Calculated properties

- Cs₂SnTeS₂ (C2/m, no. 12): r2SCAN+rVV10 shifted to the HSE06 gap refractive index at long wavelengths 2.10, electronic permittivity 4.40, refractive index at 589 nm 2.23, birefringence at long wavelengths 0.288, birefringence at 589 nm 0.412, onset of direct absorption at 1 per μm 2.85 eV